With LAK on r2SCAN geometries, we obtain for an O atom (bonded to 2 In, 1 Ga and 1 Zn; 3.24 Å from the defect) at interstitial H (charge -1; as a hydroxyl; nearest metals Zn at 2.4 Å, Zn at 2.5 Å, In at 2.6 Å, Zn at 3.0 Å and Ga at 3.4 Å) in InGaZnO4 in the amorphous phase (remark: such values missed their lab check; a learned potential made the glass; metals trap two of the electrons, and in HSE06 such forms are almost never as stable as charge +1; the sign means little, as η is near 1) an oxygen-17 quadrupolar coupling C_Q of -2.25 MHz.
Calculations on PH2(tBu) adsorbed on α-cristobalite SiO2(101) with 4.9 single silanols per nm² (molecularly adsorbed at 0.61 per nm²) with r2SCAN+rVV10 yield a net charge of the adsorbed species by Bader partitioning of 0.08 e and a shift in the local vacuum level above the surface upon adsorption of -0.38 eV.
With r2SCAN+rVV10, we obtain for one He atom in Si3N4 glass (most stable site in a single supercell, center 2.7 Å from the nearest unperturbed host atom, shortest guest–host distance d(He–N) = 2.71 Å, static) (remark: a learned potential made the glass) a rigid-host harmonic ω_max of the guest of 310 cm^-1, a rigid-host harmonic frequency ω of guest mode 2 (in descending order of frequency) of 250 cm^-1 and a harmonic vibrational frequency of the guest's 3rd highest mode with the glass atoms frozen of 130 cm^-1.
With HSE06, we obtain for O-vacancy defect near the interface of an amorphous Al2O3 film on amorphous InGaZnO4 (1.6 Å into the a-InGaZnO4 from interface 2) (remark: one site in one model; a metastable level; the glass itself may hold the carrier; includes a wider rearrangement of the stack; this method missed its lab check) a defect level (+1/0) above E_V of a-InGaZnO4 of 2.23 eV.
Calculations on the reaction Ru(C6H6)* + O* → Ru(cyclo[CCHCHCHCHCH])* + OH* on Ru(10-11) with RPBE//rev-vdW-DF2 yield an E_a relative to separately adsorbed reactants of 1.46 eV.
Calculations on an In atom (neighbours O at 2.08, 2.13, 2.15, 2.25 and 2.27 Å; nearest metal Ga at 2.85 Å; 2.31 Å from the defect) at an O vacancy (charge +1; the missing O was bonded to 1 In, 2 Ga and 1 Zn; nearest metals Ga at 1.8 Å, In at 2.3 Å, Zn at 2.7 Å, Ga at 2.8 Å and Zn at 3.2 Å) in amorphous In-Ga-Zn oxide (In:Ga:Zn = 1:4:1) with LAK on r2SCAN geometries (remark: a learned potential made the glass; this form is never the stable one in HSE06) yield a s-orbital spin population in the atom's PAW sphere of 0.032 electrons, a p-projected spin density integrated over the atomic PAW sphere of 0.028 electrons and a d-projected spin population within the atomic PAW sphere of 0.009 electrons.
With HSE06 on r2SCAN geometries, we obtain for an In atom (bonded to 5 O; to 6 O without the defect; 2.62 Å from the defect) at an O vacancy (charge 0; the missing O was bonded to 2 In and 2 Zn; nearest metals Zn at 1.6 Å, In at 2.0 Å, Zn at 2.2 Å, In at 2.6 Å and Zn at 2.7 Å) in non-crystalline In-Zn oxide of metal composition In:Zn = 1:3 (remark: such values missed their lab check, which had only other elements; a learned potential made the glass; it may ionize in a larger cell) a C_Q(¹¹⁵In) of 333 MHz.
With ωB97M-V//PBE0-D3(BJ), we obtain for the gas-phase reaction cyclo[C(CH3)CH2CH2CH2CH2CH] → cyclo[C(CH3)CCHCH2CH2CH2] + H2 (remark: not checked against measurements) a Δ_rH(298 K) of 295.7 kJ/mol.